We ran r²SCAN on Fe2ZnAl (space group P4/mmm) and found that its cell parameter a is 3.633 Å, its c-axis length is 3.848 Å, its crystallographic density D_x is 6.673 g/cm3, its average distance from each atom to its closest neighbor is 2.569 Å and its mean interatomic distance between iron and its 12 nearest neighbouring atoms is 2.620 Å.